DFT results

According to B2GP-PLYP-D3(BJ)//ωB97X-D3(BJ), Cl atom loss from gaseous TaHCl3 to form TaHCl2 (remark: not checked against measurements) has a bond dissociation energy at 0 K of 4.64 eV.

At the PBE0-D3(BJ)//ωB97X-D3(BJ) level, the gas-phase dissociative ionization e⁻ + SiFBr3 → SiBr3⁺ + F + 2 e⁻ (remark: not checked against measurements) shows a thermochemical threshold energy at 0 K of 13.80 eV.

At the r²SCAN-D4/SMD//B3LYP-D4 level, the wet-etch step in which aqueous OH⁻ breaks the Ge-O bond of the GeO2 cluster model Ge(OH)2F-OGe(OH)3 (associative pathway, 3 additional explicit waters, etchant concentration 1 mol/L) (remark: this method missed its lab check) shows a Gibbs energy barrier at 25 °C (largest rise from the reactants or any minimum reached first) of 51.4 kJ/mol and a log10 of the Eyring rate per bond in s⁻¹ (25 °C, 1 mol/L of etchant) of 3.8.

According to r²SCAN+rVV10, pseudomorphic Mo/V(100) (3 atomic layers) (remark: the slab's magnetism may be an artefact) has a work function of 4.11 eV, a shortest distance from the first layer to substrate V of 2.61 Å, a Bader charge per atom of the first layer of -0.36 e, a magnitude of the top layer's Hirshfeld spin moment per atom of 0.03 μB and a top layer's d-band centre relative to the Fermi level of 0.01 eV.

According to HSE06, a Be-on-Al substitution (Be_Al) in α-aluminium oxide in R-3c (remark: the host's gap may be too narrow; not checked against measurements) has a transition level above valence band (0/-1) of 1.20 eV and a transition level below conduction band (0/-1) of 6.91 eV.

At the rev-vdW-DF2//r²SCAN+rVV10 level, the etch step F2(g) → F (on a further Si) + F (on its neighbour Si and a further Si), with the surface's Si-Si parted (the first reaction of F2 near the Ge-Si back bond of (*Si)2GeF2; once the site has reacted with 1 F2; Ge in place of the reacting Si atom) on Si(100)-(2×1), with one F on each dimer atom (1.18 nm² cell) (remark: r2SCAN+rVV10 missed its lab check on barriers; another bond may react more easily; the saddle may be that of another motion) shows an activation barrier (from the adsorbed state) of 0.04 eV, a transition-state energy (relative to the separated reactants) of -0.06 eV, a reverse barrier of 5.32 eV and an overall barrier (largest rise from any state to a later one) of 0.04 eV.

At the ωB97M-V//r²SCAN+rVV10 level, tetrakis(dimethylamido)hafnium adsorbed on a full inhibitor layer of acetylacetone (enol) (bound by Hacac + NH2* → C5H7O2* + NH3; 3.4 per nm²), less one molecule per cell, on amorphous Si3N4 surface with 4.3 NH2 nm⁻² and 4.3 NH nm⁻² (simulation cell cross-section 1.16 nm²) (remark: not checked against measurements; one patch of a glass that a learned potential made; the slab has a lower form) shows a molecular adsorption energy (negative if bound) of -1.11 eV.

According to rev-vdW-DF2, the elementary step HCOOH* → COOH* + H* on CO-covered Ru(0001) with 9.8 preadsorbed CO per nm² (cell cross-section 1.02 nm^2) (remark: this method missed its lab check on clean surfaces' barriers; any barrier to entering the layer is left out) has an energy of the transition state relative to the gas-phase reactant of -0.16 eV.

According to HSE06 on r²SCAN geometries, an H atom (neighbours Ga at 1.69 Å (which has 4 O), In at 2.21 Å (5 O); nearest O at 2.42 and 2.55 Å) at an O vacancy holding two H (charge +2; as one H on metal and a hydroxyl; the missing O was bonded to 1 In and 2 Ga; nearest metals Ga at 1.9 Å, Ga at 2.1 Å, In at 2.3 Å, Zn at 2.9 Å and Zn at 3.1 Å) in amorphous-phase InGaZnO4 (remark: such values missed their lab check, which had only other elements; a learned potential made the glass; includes a lasting rearrangement of the glass) has a quadrupole coupling C_Q of ²H of 0.057 MHz and a field-gradient asymmetry η of 0.21.

At the r²SCAN ΔSCF on r²SCAN+rVV10 geometries level, a C atom (in C3H9Si; bonded to 3 H and Si; C-Si 1.86 Å; one of 2 alike) of reacted SiMe3Cl (split into C3H9Si (on O) and Cl (on Hf)) on monoclinic HfO2(001) after fluorination, with 7.6 F atoms/nm² in bridge sites (surface concentration Γ = 0.95 nm⁻²) (remark: its lab check passed, but had no case like this; one of several forms of this termination; the surface is metastable, as it has a lower form; other products may be lower) shows a core-level C 1s binding energy (from the vacuum level of the adsorbate-free surface, calibrated to one measured line) of 289.30 eV.

According to transition-state theory on rev-vdW-DF2//r²SCAN+rVV10, the reaction O-H* + Ta(NtBu)(NMe2)3 → O-Ta(NtBu)(NMe2)2* + HNMe2 (Ta(NtBu)(NMe2)3 = (tert-butylimido)tris(dimethylamido)tantalum) on methylated amorphous SiO2 (a model of SiOCH), with 2.8 Si-CH3 and 1.4 OH per nm² (1.45 nm² cell, gas at 10 Pa) (remark: this method missed its lab check on sticking probabilities; an upper limit; no saddle was found; one patch of a glass that a learned potential made; the slab may have a lower form) has a log10 of the net rate per site in s⁻¹, ignoring competing reactions (150 °C) of 4.1, a log10 of the net rate per site in s⁻¹, ignoring competing reactions (250 °C) of 4.1, a log10 of the net rate per site in s⁻¹, ignoring competing reactions (350 °C) of 4.0 and a log10 of the net rate per site in s⁻¹, ignoring competing reactions (450 °C) of 4.0.

At the RPBE//r²SCAN+rVV10 level, an inhibitor layer of 3-hexyne (bound by hexyne → C6H9* + H*) on clean C54-TiSi2(001) surface (simulation cell cross-section 1.57 nm²) (remark: r2SCAN+rVV10 missed its lab check on layers' densities and losses; the slab has a lower form) shows a saturation coverage (until sites run out or further molecules gain over 1.9 eV less than the first) of 2.6 molecules per nm².

At the transition-state theory on r²SCAN+rVV10 level, the reaction N-H* + GaMe3 → N-GaMe2* + CH4 (first ligand exchange) on NH2- and H-covered GaN(10-10), each outermost Ga bearing one NH2 and each outermost N one H (periodic surface cell, 0.99 nm²) (remark: this method missed its lab check on barriers; a higher saddle may lie on the way) shows a log10 of the rate constant of crossing the barrier in s⁻¹ (from the adsorbed state, 100 °C) of -4.9, a log10 of the rate constant of crossing the barrier in s⁻¹ (from the adsorbed state, 200 °C) of -1.2, a log10 of the rate constant of crossing the barrier in s⁻¹ (from the adsorbed state, 300 °C) of 1.2 and a log10 of the rate constant of crossing the barrier in s⁻¹ (from the adsorbed state, 400 °C) of 2.9.

According to HSE06 on r²SCAN geometries, an O atom (bonded to 2 In, 1 Ga and 1 Zn; 3.26 Å from the defect) at interstitial H (charge +1; as a hydroxyl; nearest metals In at 2.7 Å, Ga at 2.7 Å, In at 2.7 Å, In at 2.8 Å and In at 2.9 Å) in a-InGaZnO (In:Ga:Zn = 4:1:1) (remark: such values missed their lab check; a learned potential made the glass) has a quadrupole coupling C_Q of ¹⁷O of 1.93 MHz.

According to PBE0-D3(BJ), the gas-phase reaction Nb(NEt2)5 → Nb(NHEt)(NEt2)4 + C2H4 has a magnitude of the transition state's imaginary frequency of 735 cm-1, a C-H distance in the transition state (breaking bond) of 1.714 Å, a N-C distance in the transition state (breaking bond) of 1.548 Å and a N-H distance in the transition state (forming bond) of 1.133 Å.

At the r2SCAN level, the 4H polytype of SiC (P6₃mc) in which arsenic occupies 1.56% of the silicon sites (7.6×10²⁰ dopants per cm³) (periodic array of neutral dopants, site beside 4 C (quasi-cubic), at the undoped r2SCAN lattice, site symmetry 3m) (remark: not checked against measurements; another form is close in energy, and other methods may prefer it) shows a change from spin-orbit coupling in the Fermi level's depth in the band (undoped host with as many electrons in rigid bands) of 0.000 eV.

At the ωB97M-V//ωB97X-D3(BJ) level, the gas-phase dissociation Zn(NHMe)⁻ → Zn + NHMe⁻ (remark: not checked against measurements) shows a dissociation energy at 0 K of 1.49 eV.

At the r²SCAN+rVV10 level, a shorted capacitor of polar (Pca21) HfO2 (111) between Ru(0001) electrodes (4 cation planes thick, hcp Ru strained to fit the film, abrupt single-domain model, polarization counted from cubic fluorite) (remark: not checked against measurements; rough, as the film has no bulk-like middle) shows an out-of-plane polarization in the film's middle as a share of the bulk's of 112 %.

At the HSE06 on r²SCAN geometries level, InGaZnO4 (R3m) with Se on 6.25% of the O sites (3.1×10²¹ cm⁻³) (crystal with Ga and Zn in separate layers, periodic array of neutral dopants, site beside 1 Ga and 3 Zn, at the undoped r2SCAN lattice, site symmetry 3m, no spin-orbit coupling) (remark: not checked against measurements; another form is close in energy, and other methods may prefer it; the valence band edge is ill-defined) shows a calculated mean energy of the second-lowest Se p level in the gap (above the valence band edge) of 0.880 eV, a calculated bottom of the second-lowest Se p level in the gap (above the valence band edge) of 0.830 eV, a calculated top of the second-lowest Se p level in the gap (above the valence band edge) of 0.990 eV, a filling of the second-lowest Se p level in the gap of 100 % and a share on Se of the second-lowest Se p level in the gap of 38 %.

According to RPBE//rev-vdW-DF2, loss of a C atom from CH3C* to the Pt(111) surface, leaving CH3* + C* has an activation barrier from the adsorbed reactant of 2.00 eV.

According to r²SCAN + dilute-defect thermodynamics, an Al-on-Cu antisite defect (Al_Cu) in Cu3Al in Pmmn (the 4e Cu site, with the a axis shorter than b) (remark: not checked against measurements) has an effective formation energy at low temperature (stoichiometric crystal) of 0.37 eV.

According to r²SCAN ΔSCF on HSE06 geometries, an N atom (bonded to 1 H at 1.02 Å and 2 Si at 1.77 to 1.80 Å; 1.8 Å into the amorphous Si3N4 from the interface at the N face (000-1) of Al0.25Ga0.75N) in a stack of Al0.25Ga0.75N capped with Si3N4 on its polar surfaces (remark: atoms' shifts narrowly missed their lab check; one small model of the interface; includes this model's interface dipole) has a core-level N 1s binding-energy shift (relative to the mean line inside the Al0.25Ga0.75N) of 0.88 eV.

At the r²SCAN+rVV10 level, Ga-doped monoclinic Hf0.5Zr0.5O2 (P21/c) with Ga on 18.8% of cation sites and charge-compensating vacancies on 4.69% of O sites (0 GPa, Hf13Zr13Ga6O61 quasirandom supercell, single configuration) (remark: the cell is held, and may deform if free) shows a mean Born effective charge of Ga of 3.39 e, a mean Born effective charge of Hf of 5.03 e, a mean Born effective charge of Zr of 5.17 e and a mean Born effective charge of O of -2.51 e.

According to CCSD(T)//ωB97X-D3(BJ), the gas-phase dissociation B(iPr)Cl2 → BCl2 + iPr (remark: not checked against measurements) has a bond dissociation energy at 0 K of 4.25 eV.